Calculated properties

Within PET-MAD-S 1.6+D3(BJ) (machine-learned potential), Al2BP2As in P3m1 is found to have a mean atomic volume of 18.1 Å3/atom.

Within DFT-r2SCAN, AuSbSn<sub>2</sub> in R-3m is found to have a mean atomic volume of 25.8 Å3/atom.

ordered Rb<sub>0.5</sub>K<sub>0.5</sub>TlS in Pm was studied in DFT (LDA), where its mean atomic volume equals 30.2 Å3/atom.

BeCd<sub>3</sub>Te<sub>4</sub> in I-42m was studied in MS1, where its mean atomic volume equals 31.4 Å3/atom.

Within DFT-PBEsol, Y2ZrN3 in P-3m1 is found to have a mean atomic volume of 13.3 Å3/atom.

Cu2Ga3 in P-3m1 was studied in optB88-vdW, where its mean atomic volume equals 16.2 Å3/atom.

Within HSEsol, GeHg<sub>2</sub>Te<sub>4</sub> in I-4 is found to have a mean atomic volume of 31.8 Å3/atom.

ordered Sc<sub>0.25</sub>Al<sub>0.75</sub>N in Amm2 (P = 20 GPa) was studied in PET-MAD-S 1.6 (machine-learned potential), where its mean atomic volume equals 10.4 Å3/atom.